Q: What does DFT-r2SCAN give for RaHgAs₂O₇ (P1̄, triclinic)?
A: The convex hull distance ΔE_hull is 0.0 meV/atom, the E_coh is 4.15 eV per atom, the ρ_calc is 6.63 g cm⁻³ and the heat of formation with spin-orbit effects included is -1.638 eV per atom.

Q: What does DFT-r2SCAN give for La₃IrAl₃Ge₂ (P6̄2m, hexagonal)?
A: The wavelength of the reflectance dip is 570 nm and the R at the reflectance dip is 49 %.

Task: estimate the DFT-r2SCAN result for CsNiHfS3 (Cmcm).
Answer: magnetic moment 0.2 μ_B/atom

Task: estimate the DFT-r2SCAN result for Zr3TiCu2 (P4mm).
Answer: ε_1 at 633 nm -1.2 and ε″(633 nm) 24

Task: estimate the DFT-r2SCAN result for Sr₂MgCu₃Ga₄ (P4̄m2, tetragonal).
Answer: L* value 88, CIE a* -7, b* coordinate in CIELAB colour space 21 and CIELAB chroma C* 22

Q: What does DFT-r2SCAN give for Y₆AgIn₂ (P4₂/mnm, tetragonal)?
A: The principal component of the electric field gradient at the silver site is -2.03 ×10²¹ V/m², the electric field gradient asymmetry η at the silver nucleus is 0.46, the principal component of the electric field gradient at the indium site is -2.93 ×10²¹ V/m², the electric field gradient asymmetry η at the indium nucleus is 0.71, the In NQCC (absolute value) is 54.8 MHz and the highest nuclear quadrupole resonance frequency of indium is 8.74 MHz.

Q: What does DFT-r2SCAN give for SrCa2Rh6P6 (Immm)?
A: The unscreened Drude plasma energy is 2.56 eV, the smallest eigenvalue of the unscreened plasma frequency tensor is 2.20 eV, the first (lowest) plasmon energy is 18.05 eV, the opaque-surface solar absorptance α_sol is 47 %, the luminous transmittance T_lum for a 10 nm thin film is 36 % and the hyperbolic bandwidth is 0.00 eV.

Q: What does DFT-r2SCAN give for Pd₅CuAu₆ (Cmmm, orthorhombic)?
A: The shortest Cu–Au distance is 2.69 angstrom and the shortest Pd–Au distance is 2.72 angstrom.

Q: What does DFT-r2SCAN give for BaIr₂P₂ (C2/c, monoclinic)?
A: The mean net atomic charge of Ba from Bader analysis is 1.33 e, the mean net atomic charge of Ir from Bader analysis is -0.52 e and the mean net atomic charge of P from Bader analysis is -0.15 e.

Task: estimate the DFT-r2SCAN result for FrNH₂ (P2₁/m, monoclinic).
Answer: volume 19 Å³/atom

Task: estimate the r²SCAN+U shifted to the HSE06 gap result for Ba₂MnZrO₆ (Fm3̄m, cubic).
Answer: direct-transition absorption onset at α = 10 × 10⁴ cm⁻¹ 3.79 eV, absorption coefficient at 589 nm from direct transitions 0.00 per μm and η_max of an ideal 0.5 μm thick solar cell (direct transitions only) 0.6 %

Task: estimate the r²SCAN+U result for MnTaO₄ (C2/m, monoclinic).
Answer: Néel point 39 K, molecular-field ordering temperature 97 K, Weiss constant θ -95 K, bandwidth of spin-wave excitations 13 meV, maximum magnon velocity 3.8 km/s and spin-wave velocity along the slowest direction 1.7 km/s

Q: What does DFT-r2SCAN give for La4AlSn8 (Pmm2) (remark: metallic, and in good metals electrons carry most of the heat)?
A: The B/G is 1.68, the longitudinal wave velocity is 3.83 km/s, the v_t is 2.20 km/s, the Debye-averaged speed of sound is 2.45 km/s, the T_D is 237 K and the lower limit of lattice thermal conductivity is 0.49 W/m·K.

Task: estimate the r²SCAN+rVV10 result for TlBiZnCl₆ (P3̄1c, trigonal).
Answer: per-atom electron population of the occupied Zn(3d) states 10, occupied Zn 3d band center relative to the valence band maximum -5.51 eV, per-atom electron population of the occupied Cl(3p) states 5.5 and occupied Cl 3p band center relative to the valence band maximum -2.08 eV

Task: estimate the r²SCAN+rVV10 result for NdSmBr₅ (P2₁/m, monoclinic).
Answer: electron density-of-states effective mass 1.8 m_e, effective density of states for electrons at T = 300 K 6.3e+19 cm^-3, energy of the next same-spin conduction band above the lowest conduction band 0.01 eV, m_h 7.8 m_e, DOS effective mass m*_DOS (holes) 8.5 m_e and VB effective density of states at 300 K 6.2e+20 cm^-3

Q: What does DFT-r2SCAN give for VMnRuRh (F4̄3m, cubic)?
A: The magnetic moment is 1.2 μ_B/atom.

Q: What does r²SCAN+rVV10 give for Sr3Ce2UP6 (C2/m)?
A: The calculated electronic band gap E_g with SOC included is 0.00 eV.

Q: What does DFT-r2SCAN give for Ca₂IrGa₃ (R3̄m, rhombohedral)?
A: The ε_1 at 633 nm is -8.1 and the ε″(633 nm) is 14.

When Pd4Te (primitive cubic) is measured, the density is 11.4 g/cm³ (pycnometry).
Q: What does DFT-r2SCAN give for Pd₄Te (P4̄2₁c, tetragonal)?
A: The G is 27.2 GPa, the modulus of elasticity in tension is 76.6 GPa, the Poisson ratio is 0.41, the ρ_calc is 10.7 g cm⁻³, the bulk modulus of elasticity is 139 GPa and the universal anisotropy index A^U is 1.2.

Task: estimate the r²SCAN+rVV10 result for Sr2CoN (P4/mmm).
Answer: shortest Co–N distance 1.78 angstrom and shortest Sr–N distance 2.65 angstrom

Task: estimate the r²SCAN+U result for RaMn(SO₄)₂ (C2/m, monoclinic).
Answer: hole effective mass at 2 degrees from the direction perpendicular to the bc plane 3.5 m_e, hole effective mass along b 8.5 m_e and hole band mass in a direction inclined at 2° to [001] 36 m_e

Task: estimate the DFT-r2SCAN result for VCo₃Ni₁₂ (P4/mmm, tetragonal).
Answer: formation energy 0.0 eV per atom

Q: What does DFT-r2SCAN give for Li₄DyY₃S₈ (R3̄m, rhombohedral)?
A: The conduction-band effective mass is 0.51 m_e.

Q: What does DFT-r2SCAN give for Y2Ag2Zn15 (R-3m)?
A: The ħω_p is 4.25 eV, the root-mean-square Fermi velocity is 5.63 ×10⁵ m/s, the resistivity–mean free path product (ρλ) is 16.6 ×10⁻¹⁶ Ω m², the lowest free-carrier plasma energy is 3.93 eV, the Drude plasma energy (maximum over directions) is 4.83 eV and the ρ_0λ along the best axis is 13.0 ×10⁻¹⁶ Ω m².